Within r2SCAN meta-GGA, LiRhO2 (space group I41/amd, #141) is found to have a shear modulus μ of 75 GPa and a Young's modulus of 194 GPa.
Within r2SCAN meta-GGA, AgBi5S8 (space group C2/m, #12) is found to have a volumetric mass density of 6.53 g/cm^3, an energy above the convex hull of competing phases of 2 meV/atom and a cohesive energy (E_coh) of 3.11 eV/atom.
Within rev-vdW-DF2, ordered W0.5Mo0.5SeS (space group P-6m2, #187) is found to have a magnetic moment of 0.00 Bohr magnetons per atom.
Within vdW-DF-cx, Cu4Sn (space group R-3m, #166) is found to have an enthalpy of formation of 0.03 eV/atom.
Within r2SCAN meta-GGA, ordered Ba0.5Sr0.5CuAs (space group P-3m1, #164) is found to have an average volume per atom of 23.7 Å³ per atom.
Ta2Nb2In (space group I4/mmm, #139) was studied in r2SCAN meta-GGA, where its enthalpy of formation equals -0.03 eV/atom.
Rb2Hg3Se2S2 (space group Pbcn) (temperature: 300) was studied in r2SCAN meta-GGA, where its lattice contribution to the thermal conductivity at room temperature, maximized over direction (Boltzmann equation, r2SCAN functional) equals 0.46 W/m-K, its average lattice thermal conductivity κ_L at room temperature without isotope scattering (Boltzmann transport equation, r2SCAN) equals 0.41 W/m-K, its four-phonon contribution to the total scattering rate of heat-carrying phonons at room temperature (BTE, r2SCAN) equals 20.3 %, its thermal-conductivity-weighted median phonon mean free path at room temperature from r2SCAN BTE calculations equals 10.2 nm, its lattice thermal conductivity κ_a at room temperature from r2SCAN BTE calculations equals 0.46 W/m-K and its lattice thermal cond. κ_latt ∥ b (T = 300 K, r2SCAN, Boltzmann eq.) equals 0.43 W/m-K.
Within ensemble Monte Carlo (on r2SCAN's valleys corrected by HSE06), alpha-ZnP2O6 (bands: hse06, direction: fastest, kelvin: 600, field: 100, length: 50) is found to have a peak electron drift velocity at 600 K of 1.67 10⁷ cm/s, a field E at which electron v_d reaches 90% of v_max at 600 K of 980 kV/cm, an electron v_d at 100 kV/cm, 600 K of 0.20 10⁷ cm/s, an electron ⟨E⟩ at 100 kV/cm, 600 K of 0.082 eV, an average electron transit velocity for the first 50 nm traveled in a 100 kV/cm field at 600 K of 0.20 10⁷ cm/s and a MC-simulated electron mobility μ_n along the applied field at T = 600 K of 21 cm² V⁻¹ s⁻¹.
Within r2SCAN+rVV10, hexagonal InN is found to have an enthalpy of formation of -0.15 eV/atom. When it is measured, the formation enthalpy is -4.2 kcal/mol (298 K).
ilmenite-type CuVO3 (space group R-3) was studied in Boltzmann equation in r2SCAN, where its coherence fraction κ_C/(κ_P + κ_C) at room temperature from r2SCAN BTE calculations equals 12.92 %, its ratio of maximum to minimum directional lattice thermal conductivity at room temperature from the Boltzmann transport equation with the r2SCAN functional equals 1.69, its worst-direction phonon thermal conductivity k_ph at room temperature (Boltzmann transport, r2SCAN) equals 2.74 W/m-K, its mean phonon Γ/ω at room temperature (r2SCAN BTE) equals 3.83 % and its BTE-calculated mean phonon thermal conductivity κ_ph at room temperature using the r²SCAN functional equals 4.00 W/m-K.
Hg3Ga2S2Cl4 (space group C2/m) was studied in HSEsol, where its static dielectric constant ε_0 equals 9.2.
FeSb(P2O7)2 (space group Pna21) was studied in r2SCAN+U, where its average volume per atom equals 12.4 Å³ per atom.
Bi(IO3)(SO4) (space group P21/c, #14) was studied in DD-r2SCANH with spin-orbit coupling, where its DD-r2SCANH minimum direct gap minus fundamental gap equals 0.04 eV.
MgW6O12 (space group R-3, #148) (temperature: 300, grain: 50) was studied in r2SCAN meta-GGA, where its lattice contribution to the thermal conductivity at room temperature, maximized over direction (Boltzmann equation, r2SCAN functional) equals 14.15 W/m-K, its average lattice thermal conductivity κ_L at room temperature without isotope scattering (Boltzmann transport equation, r2SCAN) equals 13.70 W/m-K, its four-phonon contribution to the total scattering rate of heat-carrying phonons at room temperature (BTE, r2SCAN) equals 2.1 %, its thermal-conductivity-weighted median phonon mean free path at room temperature from r2SCAN BTE calculations equals 164.5 nm, its lattice thermal conductivity κ_a at room temperature from r2SCAN BTE calculations equals 14.15 W/m-K and its lattice thermal cond. κ_latt ∥ b (T = 300 K, r2SCAN, Boltzmann eq.) equals 14.15 W/m-K.
Y2WN4 (space group Pnma) was studied in r2SCAN meta-GGA, where its average volume per atom equals 15.4 Å³ per atom.
Within r2SCAN+U, Cu2GaRhO4 (space group P-3m1, #164) is found to have a shear modulus μ of 52 GPa and a Young's modulus of 143 GPa.